Simulation summary

diamond (C), point defect Ni_C, charge +1, 1 unpaired electron, no free-carrier scattering; r2SCAN + T-matrix and Boltzmann transport (remark: this method missed its lab check on dopants that give free carriers; leaves out scattering by the defect's spin or reorientation; rough, as its spin state depends on the k-points; rough, as a distortion around the defect is nearly unstable); threshold defect concentration (lowering the lattice thermal conductivity at 300 K by 10%) 4.5e+17 cm⁻³; threshold defect concentration (lowering the lattice thermal conductivity at 300 K by 50%) 9.9e+18 cm⁻³